With DFT (PBEsol), we obtain for the (100) surface of TmCo2B2C in I4/mmm (6.9 Å thin film) a work function φ of 4.27 eV.

With optPBE-vdW, we obtain for a thin (110)-oriented layer of Ru2AuAl3 (thickness t ≈ 11 Å (ordered-cell indices)) a work function φ of 4.90 eV.

Calculations on the (100) surface of V5Mo in Cmmm (4.2 Å thin film) with DFT (r2SCAN) yield a work function φ of 4.64 eV.

With hybrid DFT (HSE06), we obtain for the (101) surface of LaNi4Ge2 in I4/mcm (7.8 Å thin film) a work function φ of 3.50 eV.

With DFT-LDA, we obtain for the (100) surface of Pd2Ni in I4/mmm (6.8 Å thin film) a work function φ of 4.96 eV.

Calculations on the (110) surface of WRhPt3Ni in Cmcm (8.1 Å film) with TM (remark: doubtful) yield a work function φ of 4.97 eV.

With DFT (PBEsol), we obtain for the (001) surface of LaRhSi2 in Cmcm (4.2 Å thin film) a work function φ of 3.88 eV.

With hybrid DFT (HSE06), we obtain for the (10-11) surface of Ag2Cu3 in R-3m (4.7 Å film) a work function φ of 4.24 eV.

Calculations on I at the Se position (site 3 of 3) in a sheet of VPtSe3Te (x_I = 16.7%) with SCAN+rVV10 yield a work function φ of 4.87 eV.

Calculations on a thin (110)-oriented layer of NiCu4 (~8 Å thick ({210} of the parent cubic lattice), outermost Cu replaced by Ru) with hybrid DFT (HSE06) yield a work function φ of 4.05 eV.

With r2SCAN+SOC, we obtain for the (010) surface of WSi2C3 in Imm2 (14.3 Å thin film) a work function φ of 5.33 eV.

With DFT (r2SCAN), we obtain for the (11-20) surface of Ti6WO12 in R-3 (9.0 Å thin film) a work function φ of 3.79 eV.

Calculations on the (100) surface of Fe5Ga in C2/m (3.4 Å thin film) with r2SCAN+SOC yield a work function φ of 3.84 eV.

Calculations on the (010) surface of Sc3Cu in Pnma (13.0 Å film) with EV93 yield a work function φ of 2.86 eV.

With DFT (PBEsol), we obtain for the (100) surface of FeIr2Rh in I-4m2 (5.6 Å film) a work function φ of 5.20 eV.

Calculations on a thin (010)-oriented layer of HfIn2 (t ≈ 14 Å, outermost In atoms replaced with Al) with hybrid DFT (HSE06) yield a work function φ of 3.98 eV.

Calculations on a 2D form of NiSe in P-3m1 (layer number N = 1) with DFT-LDA yield a work function φ of 4.71 eV.

Calculations on the (10-10) surface of Y3As2Bi in P-3m1 (14.3 Å thin film) with hybrid DFT (HSE06) (remark: doubtful: this k-mesh is coarse for a metal) yield a work function φ of 3.95 eV.

Calculations on the (100) surface of Y8FeGa2 in C2/m (8.5 Å thin film) with DFT (PBEsol) yield a work function φ of 3.17 eV.

Calculations on the (110) surface of Zr2CrZn in P4/mmm (9.2 Å film) with DFT (PBEsol) yield a work function φ of 4.10 eV.

With DFT (PBEsol), we obtain for the (010) surface of TiW2AgAl5 in Fmm2 (13.5 Å film) a work function φ of 4.49 eV.

With HLE17, we obtain for the (110) surface of Ca2BiAs in P4/mmm (7.5 Å film) a work function φ of 4.42 eV.

Calculations on the (101) surface of RhSn2 in I4/mcm (10.6 Å thin film) with BEEF-vdW yield a work function φ of 4.53 eV.

With hybrid DFT (HSE06), we obtain for Sb substituting for Te in a sheet of Pt3TeSe5 (1 in 4) (remark: doubtful) a work function φ of 5.91 eV.